Simulation summary

Q: What does hybrid DFT (HSE06) give for a neutral Co vacancy (6-fold site) in Co5NiSe8 (space group I-4m2) (28-atom supercell) (remark: doubtful: the cells may be in different spin or electronic states, so their differences needn't come from the stated change)?
A: The density of states within about 0.4 eV of the Fermi energy is 0.320 states/eV per atom.

Task: estimate the vdW-DF-C09 result for Tl2TaCl6 (space group P-3m1).
Answer: density of states within about 0.4 eV of the Fermi energy 0.694 states/eV per atom

Q: What does rMS-RPBEl give for a neutral Pt-on-As antisite in CaPtAs (space group P-6m2) (24-atom cell)?
A: The density of states within about 0.4 eV of the Fermi energy is 0.485 states/eV per atom.

Task: estimate the HISS result for CsCl-type PdCu.
Answer: density of states within about 0.4 eV of the Fermi energy 0.199 states/eV per atom

Task: estimate the DFT-PBEsol result for ordered Ir3Te0.5S1.5 (space group R3).
Answer: density of states within about 0.4 eV of the Fermi energy 0.725 states/eV per atom

Task: estimate the MS-B86bl result for substitutional Ni on the Fe site (site 2 of 2) in Fe4Pt5Pd (space group P4/mmm) (x_Ni = 12.5%).
Answer: density of states within about 0.4 eV of the Fermi energy 0.786 states/eV per atom, electron spin polarization in an energy window around EF -31.12 %, net spin magnetization integrated over the cell 26.91 μB and largest single-site spin moment (m_max) 3.352 μB

Task: estimate the DFT (r2SCAN) result for Hf4ZrTiN2 (space group C2/m).
Answer: density of states within about 0.4 eV of the Fermi energy 0.544 states/eV per atom and E_mix (ref. Hf2TiN and Hf2ZrN, both Immm) 19.33 meV/atom

Task: estimate the DFT-PBEsol result for substitutional Si on the Ga site in ordered In0.5Ga0.5S (space group I4/mcm) (1 in every 8 substituted).
Answer: density of states within about 0.4 eV of the Fermi energy 0.051 states/eV per atom

Q: What does hybrid DFT (HSE06) give for CaFeCoC2 (space group I-4m2)?
A: The density of states within about 0.4 eV of the Fermi energy is 0.211 states/eV per atom, the G_VRH is 87.09 GPa, the Young's modulus E in the Hill approximation is 218.2 GPa, the second-order elastic constant C11 is 424.2 GPa, the second-order elastic constant C12 is 92.90 GPa and the second-order elastic constant C13 is 46.03 GPa.

Q: What does HISS give for substitutional Sc on the Ca site in Ca3AuSn3Ge2 (space group P31m) (1 in every 9 substituted)?
A: The density of states within about 0.4 eV of the Fermi energy is 0.308 states/eV per atom.

Q: What does DFT (r2SCAN) give for substitutional Si on the P site (4-fold site) in Sr3Ag2Zn2P4 (space group P-3m1) (1 in every 16 substituted)?
A: The density of states within about 0.4 eV of the Fermi energy is 0.086 states/eV per atom.

Q: What does DFT (r2SCAN) give for Sc substituting for Nb (next to 4 Nb and 4 Ti) in TiNb3 (space group P4/mmm) (4.17% Sc)?
A: The density of states within about 0.4 eV of the Fermi energy is 1.455 states/eV per atom.

Task: estimate the DFT-PBEsol result for Pb substituting for Al (site 1 of 2) in D022 VAl3 (space group I4/mmm) (1 in 27).
Answer: density of states within about 0.4 eV of the Fermi energy 0.357 states/eV per atom

Task: estimate the DFT (r2SCAN) result for substitutional Ni on the Pd site in SrCa2YPd (space group P2/m) (1 in every 6 substituted).
Answer: density of states within about 0.4 eV of the Fermi energy 0.838 states/eV per atom

Q: What does r2SCAN+D3(BJ)-ATM give for neutral interstitial Ir in La2Ir4AsP3 (space group P-4m2) (30-atom supercell)?
A: The density of states within about 0.4 eV of the Fermi energy is 0.381 states/eV per atom.

Task: estimate the hybrid DFT (HSE06) result for substitutional Pd on the Rh site (next to 1 Au and 6 La) in La6Rh2CoAu (space group R3) (1 in every 8 substituted).
Answer: density of states within about 0.4 eV of the Fermi energy 0.700 states/eV per atom

Q: What does DFT-PBEsol give for NiRhF6 (space group R-3) (remark: doubtful: the moment doesn't fit the electron count, so bands are partly filled on this k-mesh)?
A: The density of states within about 0.4 eV of the Fermi energy is 0.728 states/eV per atom, the electron spin polarization in an energy window around EF is -39.69 % and the largest single-site spin moment (m_max) is 1.743 μB.

Task: estimate the r2SCAN+SOC result for Ti substituting for V (site 3 of 3) in HfV3In2C2 (space group P3m1) (1 in 12).
Answer: density of states within about 0.4 eV of the Fermi energy 0.584 states/eV per atom

Q: What does WC give for WGe2 (tungsten digermanide) (space group Cmcm)?
A: The density of states within about 0.4 eV of the Fermi energy is 0.391 states/eV per atom.

Task: estimate the DFT (r2SCAN) result for substitutional Ag on the Si site in tetragonal diplatinum silicide (1 in every 8 substituted).
Answer: density of states within about 0.4 eV of the Fermi energy 0.264 states/eV per atom

Q: What does hybrid DFT (HSE06) give for Sn substituting for Ge in Ti2MoGe2Si4 (space group C222) (1 in 8)?
A: The density of states within about 0.4 eV of the Fermi energy is 0.247 states/eV per atom.

Q: What does DFT-PBEsol give for substitutional Zr on the Pt site in A15 Nb3Pt (1 in every 8 substituted)?
A: The density of states within about 0.4 eV of the Fermi energy is 1.027 states/eV per atom.

Q: What does AM05 give for Ta2NbW5Ge2Si14 (space group P4mm) (pair in the far arrangement)?
A: The density of states within about 0.4 eV of the Fermi energy is 0.235 states/eV per atom.

Q: What does DFT-PBEsol give for CoAu2Sn4 (space group P-1)?
A: The density of states within about 0.4 eV of the Fermi energy is 0.500 states/eV per atom.

Task: estimate the DFT (LDA) result for substitutional Sc on the In site in rock-salt indium(II) selenide (x_Sc = 3.7%) (remark: doubtful: the k-mesh, or the interpolation on it, may be too coarse).
Answer: density of states within about 0.4 eV of the Fermi energy 0.386 states/eV per atom

Q: What does HSEsol give for substitutional Zn on the Ge site in La3Al4Ge2 (space group C2/m) (1 in every 6 substituted)?
A: The density of states within about 0.4 eV of the Fermi energy is 0.360 states/eV per atom.

Task: estimate the HISS result for a neutral Fe-on-Ni antisite (site 3 of 3) in FePd2Ni5 (space group Pbam) (32-atom supercell) (remark: doubtful: the cells may be in different spin or electronic states, so their differences needn't come from the stated change).
Answer: density of states within about 0.4 eV of the Fermi energy 0.213 states/eV per atom, electron spin polarization in an energy window around EF -23.63 % and net spin magnetization integrated over the cell 36.84 μB

Q: What does rVV10 give for Ta2Mo3S5Se5 (space group P1)?
A: The density of states within about 0.4 eV of the Fermi energy is 0.424 states/eV per atom.

Q: What does r2SCAN+SOC give for a neutral Lu vacancy in LuPtAl (space group Pnma) (24-atom supercell)?
A: The density of states within about 0.4 eV of the Fermi energy is 0.423 states/eV per atom.

Q: What does r2SCAN+SOC give for Zn substituting for Ag (8-fold site) in La4Ag3Cu (space group P4/mmm) (1 in 12)?
A: The density of states within about 0.4 eV of the Fermi energy is 0.956 states/eV per atom.

Task: estimate the DFT (r2SCAN) result for Fe substituting for Co in ScMnCo2C (space group P2/m) (1 in 12).
Answer: density of states within about 0.4 eV of the Fermi energy 0.624 states/eV per atom, electron spin polarization in an energy window around EF -12.24 %, net spin magnetization integrated over the cell 21.82 μB and largest single-site spin moment (m_max) 2.265 μB

Task: estimate the DFT (LDA) result for C11b Ti2Pd.
Answer: density of states within about 0.4 eV of the Fermi energy 0.797 states/eV per atom